We ran HSE06 ΔSCF on r²SCAN geometries on an In atom (with a share of the trapped electrons; neighbours O at 2.14, 2.18 and 2.28 Å; nearest metal Zn at 2.88 Å; 1.65 Å from the defect) at an O vacancy (charge 0; the missing O was bonded to 1 In and 3 Zn; nearest metals In at 1.7 Å, Zn at 2.0 Å, Zn at 2.3 Å, Zn at 2.5 Å and Zn at 3.4 Å) in amorphous phase of In-Ga-Zn-O with 3:1:2 cation stoichiometry (remark: not checked against measurements; a learned potential made the glass; it may ionize in a larger cell) and found that its In 3d binding energy relative to the average for indium in the defect-free film is -0.71 eV. When a metal with a share of the trapped electrons at an O vacancy holding one H (charge -1; with two electrons trapped on metals) in amorphous indium-gallium oxide (1:1 In:Ga) is calculated with LAK ΔSCF on r²SCAN geometries (remark: not checked against measurements; a learned potential made the glass; without the cell's charged background, about 0.2 eV higher per unit of positive charge; some sites may ionize in a larger cell; most sites are probably less stable than at charge +1), the In 3d BE shift vs. the defect-free film's In mean (average of the 4 sites with 4 O as bonded neighbors) is -0.70 eV and the In 3d BE shift vs. the defect-free film's In mean (average of the 4 sites with 5 O as bonded neighbors) is -0.48 eV. We ran HSE06 ΔSCF on r²SCAN geometries on an In atom (neighbours O at 2.13, 2.15, 2.18, 2.18 and 2.36 Å; H at 1.94 Å; nearest metal In at 3.28 Å; 1.94 Å from the defect) at an O vacancy holding one H (charge +1; as H on metal; the missing O was bonded to 4 In; nearest metals In at 2.0 Å, In at 2.1 Å, In at 2.4 Å, In at 2.4 Å and In at 3.7 Å) in a-In2O3 (remark: not checked against measurements; a learned potential made the glass; without the cell's charged background, about 0.2 eV higher per unit of positive charge) and found that its In 3d binding energy relative to the average for indium in the defect-free film is 0.15 eV. When an In atom (with a share of the trapped electrons; neighbours O at 2.19, 2.24, 2.29 and 2.33 Å; H at 1.96 Å; nearest metal In at 2.93 Å; 1.81 Å from the defect) at an O vacancy holding one H (charge -1; as H on metal; the missing O was bonded to 2 In and 1 Zn; nearest metals In at 1.8 Å, In at 1.8 Å, Zn at 2.0 Å, Ga at 3.0 Å and Ga at 3.4 Å) in amorphous InGaZnO4 (cooled at 3 K/ps) is calculated with LAK ΔSCF on r²SCAN geometries (remark: not checked against measurements; a learned potential made the glass; metals trap two of the electrons, and in HSE06 such forms are almost never as stable as charge +1; without the cell's charged background, about 0.2 eV higher per unit of positive charge), the In 3d binding energy relative to the average for indium in the defect-free film is 0.02 eV. When an In atom (with a share of the trapped electrons; neighbours O at 2.11, 2.14, 2.24, 2.29 and 2.31 Å; nearest metal In at 2.88 Å; 1.91 Å from the defect) at an O vacancy (charge 0; the missing O was bonded to 3 In; nearest metals In at 1.3 Å, In at 1.9 Å, In at 2.5 Å, In at 3.6 Å and In at 3.6 Å) in amorphous phase of In-Ga-Zn-O with 10:1:1 cation stoichiometry is calculated with HSE06 ΔSCF on r²SCAN geometries (remark: not checked against measurements; a learned potential made the glass; includes a lasting rearrangement of the glass), the In 3d binding energy relative to the average for indium in the defect-free film is -0.44 eV. We ran PBEsol ΔSCF on HSE06 geometries on an In atom (bonded to 5 O at 2.06 to 2.22 Å; 2.2 Å from the defect's centre; 1.0 Å into the amorphous InGa3Zn2O8 from the interface) at an O vacancy (charge +2; 2.5 Å into the amorphous InGa3Zn2O8 from the interface) in a stack of all-amorphous HfO2-on-InGa3Zn2O8 stack (remark: atoms' shifts narrowly missed their lab check; one small model of the interface; includes a wider rearrangement of the stack) and found that its indium 3d binding energy minus its average over the interior of the amorphous InGa3Zn2O8 lacking the defect is 0.45 eV, its initial-state contribution to the In 3d core-level shift relative to the mean line position inside defect-free amorphous InGa3Zn2O8 is 0.55 eV and its In 3d final-state shift, referenced to the mean peak position in the interior of the pristine amorphous InGa3Zn2O8 is -0.10 eV. When an In atom (with a share of the trapped electrons; neighbours O at 2.05, 2.23, 2.37 and 2.63 Å; nearest metal In at 2.90 Å; 1.44 Å from the defect) at an O vacancy holding one H (charge -1; as H on metal; the missing O was bonded to 2 In and 1 Ga; nearest metals In at 1.4 Å, In at 1.8 Å, Ga at 2.3 Å, Zn at 3.4 Å and Zn at 3.4 Å) in amorphous phase of In-Ga-Zn-O with 1:3:2 cation stoichiometry is calculated with r²SCAN ΔSCF (remark: not checked against measurements; a learned potential made the glass; metals trap two of the electrons, and in HSE06 such forms are almost never as stable as charge +1; without the cell's charged background, about 0.2 eV higher per unit of positive charge), the In 3d binding energy relative to the average for indium in the defect-free film is -0.37 eV. We ran r²SCAN ΔSCF on an In atom (neighbours O at 2.05, 2.12, 2.13, 2.15 and 2.17 Å; nearest metal Zn at 2.91 Å) in amorphous indium-zinc oxide (1:2 In:Zn) (quenched structure 1, no defects) (remark: not checked against measurements; a learned potential made the glass) and found that its In 3d binding energy relative to the average for indium in the defect-free film is -0.11 eV. We ran LAK ΔSCF on r²SCAN geometries on an In atom (neighbours O at 2.03, 2.09, 2.11, 2.26 and 2.28 Å; nearest metal In at 2.99 Å; 2.39 Å from the defect) at interstitial H (charge +1; as a hydroxyl; nearest metals In at 2.4 Å, Zn at 2.5 Å, In at 2.6 Å, Zn at 2.9 Å and In at 3.2 Å) in amorphous indium-zinc oxide (5:1 In:Zn) (remark: not checked against measurements; a learned potential made the glass; without the cell's charged background, about 0.2 eV higher per unit of positive charge) and found that its In 3d binding energy relative to the average for indium in the defect-free film is 0.27 eV. We ran r²SCAN ΔSCF on an In atom (with a share of the trapped electrons; neighbours O at 2.18, 2.22, 2.32 and 2.38 Å; nearest metal Zn at 2.67 Å; 1.62 Å from the defect) at an O vacancy holding one H (charge -1; as H on metal; the missing O was bonded to 3 Ga; nearest metals In at 1.6 Å, Zn at 1.7 Å, In at 2.6 Å, Ga at 2.7 Å and Zn at 3.9 Å) in amorphous phase of In-Ga-Zn-O with 1:2:1 cation stoichiometry (remark: not checked against measurements; a learned potential made the glass; metals trap two of the electrons, and in HSE06 such forms are almost never as stable as charge +1; without the cell's charged background, about 0.2 eV higher per unit of positive charge) and found that its In 3d binding energy relative to the average for indium in the defect-free film is -0.30 eV. When an In atom (with a share of the trapped electrons; neighbours O at 2.10, 2.15, 2.21 and 2.53 Å; nearest metal In at 2.83 Å; 4.74 Å from the defect) at interstitial H (charge -1; as a hydroxyl; nearest metals Ga at 2.4 Å, In at 2.6 Å, In at 2.7 Å, In at 3.2 Å and In at 3.2 Å) in amorphous phase of In-Ga-Zn-O with 2:2:1 cation stoichiometry is calculated with r²SCAN ΔSCF (remark: not checked against measurements; a learned potential made the glass; metals trap two of the electrons, and in HSE06 such forms are almost never as stable as charge +1; includes a lasting rearrangement of the glass; without the cell's charged background, about 0.2 eV higher per unit of positive charge), the In 3d binding energy relative to the average for indium in the defect-free film is -0.53 eV. When an In atom (with a share of the trapped electrons; neighbours O at 2.15, 2.26, 2.29, 2.38 and 2.65 Å; nearest metal In at 3.04 Å; 4.92 Å from the defect) at an O vacancy holding one H (charge -1; as H on metal; the missing O was bonded to 3 In and 1 Zn; nearest metals In at 1.7 Å, Zn at 2.1 Å, In at 2.5 Å, In at 2.6 Å and In at 3.4 Å) in amorphous In-Ga-Zn oxide (In:Ga:Zn = 5:1:3) is calculated with r²SCAN ΔSCF (remark: not checked against measurements; a learned potential made the glass; it may ionize in a larger cell; metals trap two of the electrons, and in HSE06 such forms are almost never as stable as charge +1; without the cell's charged background, about 0.2 eV higher per unit of positive charge), the In 3d binding energy relative to the average for indium in the defect-free film is -0.23 eV. When an In atom (with a share of the trapped electrons; neighbours O at 2.09, 2.12, 2.19 and 2.53 Å; nearest metal In at 2.93 Å; 4.32 Å from the defect) at interstitial H (charge -1; as a hydroxyl; nearest metals Ga at 2.5 Å, Ga at 2.6 Å, In at 2.7 Å, In at 2.7 Å and In at 2.8 Å) in amorphous phase of In-Ga-Zn-O with 2:1:1 cation stoichiometry is calculated with r²SCAN ΔSCF (remark: not checked against measurements; a learned potential made the glass; metals trap two of the electrons, and in HSE06 such forms are almost never as stable as charge +1; includes a lasting rearrangement of the glass; without the cell's charged background, about 0.2 eV higher per unit of positive charge), the In 3d binding energy relative to the average for indium in the defect-free film is 0.18 eV. When an In atom (with a share of the trapped electrons; neighbours O at 2.10, 2.13, 2.35 and 2.41 Å; nearest metal In at 2.89 Å; 2.85 Å from the defect) at interstitial H (charge -1; as a hydroxyl; nearest metals Zn at 2.3 Å, In at 2.5 Å, Ga at 2.6 Å, In at 2.8 Å and In at 3.4 Å) in amorphous In-Ga-Zn oxide (In:Ga:Zn = 3:2:1) is calculated with r²SCAN ΔSCF (remark: not checked against measurements; a learned potential made the glass; it may ionize in a larger cell; metals trap two of the electrons, and in HSE06 such forms are almost never as stable as charge +1; without the cell's charged background, about 0.2 eV higher per unit of positive charge), the In 3d binding energy relative to the average for indium in the defect-free film is -0.84 eV. When an In atom (with a share of the trapped electrons; neighbours O at 2.17, 2.20, 2.38 and 2.52 Å; nearest metal Zn at 2.80 Å; 1.74 Å from the defect) at an O vacancy (charge 0; the missing O was bonded to 1 In, 1 Ga and 2 Zn; nearest metals Zn at 1.7 Å, In at 1.7 Å, Ga at 2.0 Å, Zn at 2.4 Å and Zn at 3.5 Å) in amorphous phase of In-Ga-Zn-O with 2:1:3 cation stoichiometry is calculated with LAK ΔSCF on r²SCAN geometries (remark: not checked against measurements; a learned potential made the glass; it may ionize in a larger cell; includes a lasting rearrangement of the glass), the In 3d binding energy relative to the average for indium in the defect-free film is -0.48 eV. We ran PBEsol ΔSCF on r²SCAN geometries on a P vacancy next to an interstitial H atom in zinc-blende InP [F-43m] (charge +2, atom: In with 3 P at 2.50 to 2.51 Å, 3.0 Å from the defect) (remark: such values missed their lab check, which had only other elements; one k-point can split like atoms by about 0.3 eV) and found that its In 3d BE shift vs. pristine crystal is 0.94 eV.